r2SCAN+rVV10 gives a loss peak (mostly the N-H stretch of weakly hydrogen-bonded NH bonded to two Si) in the infrared difference spectrum (after less before, reacting groups only, field normal to the surface, 20 cm-1 line width) of the step N-H* + B2H6 → N-B2H5* + H2 on β-Si3N4(0001) (NH2: 6.0 nm⁻², NH: 6.0 nm⁻²) (in-plane cell area of 1.5 nm²) (remark: not checked against measurements; the product may have lower forms) an infrared intensity lost (per cell, as that of one line of the same height) of 22 km/mol.

r2SCAN+rVV10 in VASP gives a single Sb atom adsorbed on graphene (remark: this method missed its lab check on barriers; a barrier under about 0.01 eV isn't resolved) a hopping diffusion barrier in the easiest direction of 0.000 eV.